Computed values

r2SCAN + spin-orbit coupling run on Al2IrNiCo2Mn2 in No. 115 finished: manganese orbital moment m_orb for S ∥ c = 0.033 μ_B, iridium orbital moment m_orb for S ∥ c = -0.035 μ_B, μ_orb of Mn (spins ∥ a) = 0.037 μ_B, μ_orb of Ir (spins ∥ a) = -0.067 μ_B
DFT-HSE06 run on Ti3P2S8 in P-3m1 finished: calculated energy band gap = 0.6 eV
r2SCAN + spin-orbit coupling run on CdIn4P4Se in R3m, holes (remark: The undoped crystal's own electrons and holes change the coefficient by 10 μV/K or more up to 10¹⁸ per cm³ at 900 K, and the second set's often at heavier doping and lower temperature too. Those values hang on the gap, and on giving electrons and holes the same relaxation time. r2SCAN usually makes a gap too narrow. HSE06 gives these bands a gap of 1.24 eV) finished: maximum S²σ/τ at 300 K for abs(S) ≥ 100 μV/K = 5.2 ×10¹⁰ W/(m K² s)
DFT-r2SCAN run on a-Hf2Si2N2O5, Ru substitutional on Hf (Ru_Hf), site-averaged (remark: the same calculation in HSE06 failed its lab check in oxides; a learned potential made the glass) finished: transition level ε(+/0) measured from the VBM = 0.34 eV, transition level ε(0/−) measured from the VBM = 1.41 eV, transition level ε(−/2−) measured from the VBM = 2.41 eV